Calculated properties

Within rSCAN, Ir7Pt in Cmmm (-2.4% biaxial strain in the (010) plane) is found to have a density of states within about 0.2 eV of the Fermi level of 0.912 states/eV per atom. Within DFT-PBEsol, Pd2PtNi5 in Cmmm is found to have a density of states within about 0.2 eV of the Fermi level of 1.589 states/eV per atom, a spin polarisation near the Fermi level of -71.64 % and a largest spin moment on one atom of 0.744 μB. L12 Pd3Au in Pm-3m (+1% biaxial strain in the (110) plane) was studied in DFT-r2SCAN, where its density of states within about 0.2 eV of the Fermi level equals 1.180 states/eV per atom, its energy relative to the unstrained cell equals 2.440 meV/atom and its mean in-plane stress, positive in tension equals 2.478 GPa. caesium-I (-2.4% uniaxial strain along [001]) was studied in DFT-PBEsol, where its density of states within about 0.2 eV of the Fermi level equals 1.280 states/eV per atom and its mean Fermi velocity equals 5.323 10⁵ m/s. titanium mononitride (+1.6% uniaxial strain along [111]) was studied in DFT-PBE, where its density of states within about 0.2 eV of the Fermi level equals 0.431 states/eV per atom, its mean Fermi velocity equals 6.895 10⁵ m/s, its energy relative to the unstrained cell equals 3.019 meV/atom and its uniaxial stress, positive in tension equals 6.670 GPa. Within DFT-r2SCAN, MgNi2Zn in Fm-3m (on the lattice of MgNi2Sn) is found to have a density of states within about 0.2 eV of the Fermi level of 0.407 states/eV per atom, a mean Fermi velocity of 6.006 10⁵ m/s, a spin polarisation near the Fermi level of 18.45 % and a largest spin moment on one atom of 0.276 μB. Na6CSe in P-6m2 was studied in DFT-PBE, where its density of states within about 0.2 eV of the Fermi level equals 0.228 states/eV per atom. Within optB88-vdW, YCrGe3 in P63/mmc (no spin) is found to have a density of states within about 0.2 eV of the Fermi level of 0.702 states/eV per atom. SnSi4Ge5 in R3m (-1% biaxial strain in the (11-20) plane) was studied in DFT-PBE (remark: doubtful: the k-mesh, or the interpolation on it, may be too coarse), where its density of states within about 0.2 eV of the Fermi level equals 0.062 states/eV per atom. Within DFT (LDA), Cr2SbTe in P-6m2 is found to have a density of states within about 0.2 eV of the Fermi level of 0.632 states/eV per atom, a mean Fermi velocity of 3.311 10⁵ m/s, a spin polarisation near the Fermi level of 33.99 % and a largest spin moment on one atom of 3.157 μB. TaPbS2 in P63/mmc was studied in DFT-r2SCAN (remark: doubtful), where its density of states within about 0.2 eV of the Fermi level equals 0.357 states/eV per atom. Within DFT-PBEsol, MgPb3 in P-6m2 is found to have a density of states within about 0.2 eV of the Fermi level of 0.487 states/eV per atom and a mean Fermi velocity of 10.73 10⁵ m/s. Within TPSS, A15 Nb3Au (on the lattice of Nb3Rh) is found to have a density of states within about 0.2 eV of the Fermi level of 1.378 states/eV per atom. TlGaBi2 in P4/mmm (+1.6% uniaxial strain along [100], other dimensions held) was studied in LAK, where its density of states within about 0.2 eV of the Fermi level equals 0.493 states/eV per atom, its energy relative to the unstrained cell equals 1.152 meV/atom and its uniaxial stress, positive in tension equals 0.735 GPa. face-centered cubic molybdenum was studied in DFT-PBE, where its density of states within about 0.2 eV of the Fermi level equals 1.272 states/eV per atom and its mean Fermi velocity equals 5.349 10⁵ m/s. hexagonal close-packed iridium (-2% biaxial strain in the (0001) plane) was studied in DFT-r2SCAN, where its density of states within about 0.2 eV of the Fermi level equals 1.090 states/eV per atom, its energy relative to the unstrained cell equals 24.96 meV/atom and its mean in-plane stress, positive in tension equals -14.32 GPa.